At the SevenNet-0 (machine-learned potential) level, cubic AgInSc2 [#225] shows a lowest zone-center optical phonon frequency (negative if imaginary) of 77.40 cm⁻¹. At the PBEsol level, Hg3ZnSe4 [R3m] shows a lowest zone-center optical phonon frequency (negative if imaginary) of 19.74 cm⁻¹. According to r2SCAN, Na2CdSiSe4 [I-42m] has a lowest zone-center optical phonon frequency (negative if imaginary) of 54.14 cm⁻¹, a one-third of the trace of the high-frequency dielectric tensor of 5.442, a long-wavelength index of refraction (isotropic average) of 2.333 and a birefringence Δn (ne − no) of 0.310. According to rVV10, ZrPtS3Te [P3m1] (+1% biaxial strain in the (0001) plane) has a lowest zone-center optical phonon frequency (negative if imaginary) of 28.65 cm⁻¹. At the r2SCAN level, monoclinic Cu3KO2 [#3] shows a lowest zone-center optical phonon frequency (negative if imaginary) of 44.90 cm⁻¹. According to r2SCAN, tetragonal Au2CdSiTe4 [#82] has a lowest zone-center optical phonon frequency (negative if imaginary) of 10.30 cm⁻¹. At the PBEsol level, trigonal ordered Ga0.5Al1.5NAs [#156] shows a lowest zone-center optical phonon frequency (negative if imaginary) of 50.45 cm⁻¹. According to MACE-MPA-0 (machine-learned potential), tetragonal Ge2HfO4 [#135] has a lowest zone-center optical phonon frequency (negative if imaginary) of 26.09 cm⁻¹. At the HSE06 level, orthorhombic AgNb2 [#69] (in the Nb2Cu lattice) shows a lowest zone-center optical phonon frequency (negative if imaginary) of 101.7 cm⁻¹. At the r2SCAN level, trigonal Hg3Mn5S8 [#156] (remark: not the ground state) shows a lowest zone-center optical phonon frequency (negative if imaginary) of 16.26 cm⁻¹. At the SevenNet-0 (machine-learned potential) level, rhombohedral ordered In0.6Al0.4As0.2Sb0.8 [#160] (+1% isotropic strain within the (10-10) plane) shows a lowest zone-center optical phonon frequency (negative if imaginary) of 25.52 cm⁻¹. At the GFN1-xTB (tight binding) level, tetragonal Ga2InP3 [#119] shows a lowest zone-center optical phonon frequency (negative if imaginary) of 67.12 cm⁻¹.